Calculated properties

Q: What does r2SCAN meta-GGA give for Nb2Ta4N3 in Cm, monoclinic?
A: The ΔE_f is -1.06 eV per atom.

Q: What does r2SCAN+rVV10 give for TiSi4C5 in R3m, rhombohedral (remark: doubtful: it includes the strain energy of another functional's geometry)?
A: The ΔE_f is -0.29 eV per atom.

Task: estimate the DFT (PBEsol) result for TiCoLa2O6 in P4/mmm, tetragonal.
Answer: ΔE_f -2.93 eV per atom

Q: What does DFT (PBE) give for MoNi in P-6m2?
A: The ΔE_f is 0.15 eV per atom.